O7 Si3 Tl2 (P$\bar{4}$2$_1$m) / DD-r2SCANH with spin-orbit coupling / calculated band gap: 5.30 eV